First-principles data

When Ni on an interfacial Si site (coincidence interface, Si-terminated NiSi$_2$(111) / Ta-terminated WC-type TaN(0001)) (most stable site, antisite density one per 0.88 nm², cells matched 7:12 at the surfaces, in-plane twist 10.9°, TaN strains -1% and -1%) is calculated with r²SCAN (remark: an idealized interface, with no sites tried inside the TaN), the minimum Ni-Si distance from the antisite atom is 2.40 angstrom, the nearest-neighbor Ni-Ni separation around the Ni antisite is 2.51 angstrom, the net Bader charge of the antisite Ni is -0.15 e and the Voronoi volume of the Ni antisite is 13.1 Å^3.